formula, system, theory, remark, "height of the monolayer's topmost atom above that of the uncoated surface, excluding hydrogen atoms [angstrom]"
clean molybdenum (110) surface, "ordered monolayer of the alcohol C18H38O (R-OH → RO* + ½ H2, R = octadecyl), 3.58 molecules per nm², 1 per cell", rev-vdW-DF2, this kind of calculation missed its lab check, 16.1
bare Cu(111), "ordered monolayer of the alkyne C6H10 (R-C≡CH → RCC* + ½ H2, R = butyl), 3.64 molecules per nm², 1 per cell", rev-vdW-DF2, this kind of calculation missed its lab check, 4.9
(-111) face of bare monoclinic HfO2, "ordered monolayer of the amine C8H19N (R-NH2 → RNH2*, R = octyl), 2.29 molecules per nm², 1 per cell", rev-vdW-DF2, this kind of calculation missed its lab check, 5.0
hydroxylated α-Al2O3(0001) surface with 15.3 bridging OH groups per nm², "ordered monolayer of the silanetriol C10H7F17O3Si (O-H* + R-Si(OH)3 → O-Si(OH)2R* + H2O, R = 1H,1H,2H,2H-perfluorodecyl), 3.41 molecules per nm², 2 per cell", rev-vdW-DF2, this kind of calculation missed its lab check; the silanes aren't cross-linked, 13.7
clean cobalt (0001) surface, "ordered monolayer of the carboxylic acid C13H26O2 (R-COOH → RCOO* + ½ H2, R = dodecyl), 3.81 molecules per nm², 1 per cell", rev-vdW-DF2, this kind of calculation missed its lab check, 13.4
clean tungsten (110) surface, "ordered monolayer of the phosphonic acid C12H24F3O3P (R-PO(OH)2 → RPO3H* + ½ H2, R = 12,12,12-trifluorododecyl), 3.54 molecules per nm², 1 per cell", rev-vdW-DF2, this kind of calculation missed its lab check, 14.5
bare anatase TiO2(101), "ordered monolayer of the carboxylic acid C13H10O2 (R-COOH → RCOO* + H*, R = biphenyl-4-yl, H* on a surface anion), 2.58 molecules per nm², 1 per cell", rev-vdW-DF2, this kind of calculation missed its lab check, 7.2